DFT results

NH$_3$ adsorbed on the ZrAl$_3$(110) surface, D0₂₃ structure, Al-terminated; r2SCAN+rVV10//rev-vdW-DF2 (remark: the same calculation in rev-vdW-DF2 missed its lab check); adsorption energy E$_{ads}$ (negative = bound) -1.03 eV
AlCl3 adsorbed on Al-terminated θ-CuAl2(001) precovered with 2.2 Me-amd per nm², 1.83 nm² cell, Me-amd: N,N'-dimethylacetamidinate; rev-vdW-DF2 (remark: this method missed its lab check on clean surfaces; the layer has a lower arrangement that the search missed); adsorption energy E$_{ads}$ (negative = bound) -2.25 eV
O-precovered Ir(211) (9.1 O per nm²) with adsorbed O$_3$, A = 1.09 nm²; r2SCAN+rVV10//rev-vdW-DF2 (remark: the same calculation in rev-vdW-DF2 missed its lab check on clean surfaces; the layer rearranges into a higher form than its reference, and a lower one may exist; an adsorbed state may be short-lived; it may split as it lands; the layer has a lower arrangement that the search missed; the search may have missed a lower arrangement of the layer); adsorption energy E$_{ads}$ (negative = bound) -1.61 eV
SiBr$_4$ on clean monoclinic HfO$_2$(-111), associative (non-dissociative) adsorption at 0.76 nm⁻²; r2SCAN+rVV10 (remark: not checked against measurements; at best metastable, as a reacted form is lower in r2SCAN+rVV10; a bond of the surface opens); adsorption energy (negative if bound) -1.35 eV